Calculated properties

IrCo4WB2 in #11 / r²SCAN (remark: the magnetic order is undecided) / net spin moment 0.0 Bohr magnetons per atom
Nb5Ru3Cd8O28 in #5 / r²SCAN / net spin moment 0.0 Bohr magnetons per atom
In5CuSr in #107 / r²SCAN / atomic volume 25 A^3/atom
Fe4CoPd6Pt7 in Pmm2, double counting: fixed, kelvin: 600 / r2SCAN+DMFT at 600 K with a fixed double counting, paramagnetic / E_g (DMFT, paramagnetic) 0.0 eV / largest long-time local moment (z component, paramagnetic DMFT) 2.85 μB / maximum DMFT instantaneous local moment √⟨m_z²⟩ 3.01 μB
BiNbSbSe6 in P-1 / r2SCAN+rVV10 / atomic volume 26 A^3/atom
BaSiP2O8 in #12 / r²SCAN / ρ 3.93 g/cm³ / decomposition energy (negative if stable) -19 meV/atom / atomization energy per atom 5.85 eV atom⁻¹
Mo5O12 in #167 / r2SCAN+U / ρ 3.47 g/cm³
BeCuO2 in #131 / r2SCAN+U / noncollinear (NCL) energy gain ΔE vs. the lowest collinear (CL) state 0.0 meV per magnetic atom / stabilisation energy of non-collinear magnetic order at fixed crystal structure 0.0 meV per magnetic atom / E(lowest coplanar or collinear) − E(noncoplanar) 0.0 meV per magnetic atom / stabilization energy of the most stable spin configuration found, collinear or not, relative to the trial's own configuration 0.0 meV per magnetic atom / net magnetic moment per magnetic atom with unconstrained spin directions 0.00 μB / magnetisation μ₀M with spins free to rotate 0.00 T
Al9P in #63 / r²SCAN / net spin moment 0.0 Bohr magnetons per atom
UPaLiO6 in #15 / r²SCAN / net spin moment 0.0 Bohr magnetons per atom
Mo5N6 in #193 / r2SCAN+rVV10 / ΔE_f -0.5 eV atom⁻¹
Co2CuGe3 in P21/c / r²SCAN / site magnetic moment (max.) 0.52 μB / saturation magnetization 0.11 T / absolute spin polarisation at the Fermi level 32 % / lowest energy among non-FM spin configurations, referenced to FM 10 meV per magnetic atom
VCs4S5 in #12, start: HSE06 / GW (G₀W₀@HSE06) / calculated band gap 3.4 eV
FeBaAs2 in #44 / r²SCAN / calculated band gap 0.2 eV
Au2VSb in C2/m / r2SCAN+rVV10 / site magnetic moment (max.) 2.20 μB / saturation magnetization 0.00 T / absolute spin polarisation at the Fermi level 3 % / lowest energy among non-FM spin configurations, referenced to FM -209 meV per magnetic atom
TaMgLaCaO6 in #7 / r²SCAN / atomic volume 12 A^3/atom
VSi2N4 (0001) in #194 / r²SCAN / E_surf 0.1 J/m²
tritin tetroxide in #14 / r2SCAN+rVV10 / ρ 6.18 g/cm³ / decomposition energy (negative if stable) 25 meV/atom / atomization energy per atom 4.76 eV atom⁻¹
CoFeAs in #216 / r²SCAN / calculated band gap 0.0 eV
ZnTc4W2Hf3 in #123 / r²SCAN / atomic volume 16 A^3/atom
V3BO in Cmcm / r²SCAN / atomic volume 10 A^3/atom
CuAl2-type dimanganese boride, double counting: fixed, bands: pbesol, kelvin: 300 / PBEsol+DMFT at 300 K with a fixed double counting / minimum of the magnetic-ion character at the VBM and at the CBM (DMFT, 0 if gapless or if the gap is set by a wide band) 0.00 %
Be3HgO4 in #190 / the learned potential PET-MAD, at its own relaxed structure and not DFT's / MLIP-relaxed volume 9.88 A^3/atom / formation energy from a machine learning potential at its own optimized geometries -2.158 eV atom⁻¹ / MLIP energy above competing phases (MLIP-relaxed structures) 179 meV/atom
PdNi3H in #221 / PBEsol / bulk modulus K 220 GPa